Simulation summary

[linear response in r2SCAN] tetragonal As2Ni2Sm in P4/nmm, #129: electron-phonon coupling strength = 0.47
[linear response in PBEsol] trigonal As4Ti3Zr in P3m1, #156: electron-phonon coupling strength = 0.177
[linear response in r2SCAN] tetragonal N4OTi5 in I4/m, #87, spin-orbit: if heavy: electron-phonon coupling strength = 0.74
[linear response in r2SCAN] hexagonal HfZr3 in P63/mmc, #194: electron-phonon coupling strength = 0.47
[linear response in r2SCAN] rock-salt yttrium monosulfide in Fm-3m, #225: electron-phonon coupling strength = 0.71
[linear response in r2SCAN] monoclinic Cs6KPt in C2/c, #15: electron-phonon coupling strength = 0.15